| crystal | space group | functional | bulk modulus [GPa] |
|---|---|---|---|
| tetragonal Zr4MnCu | P4/mcc | DFT-r2SCAN | 99 |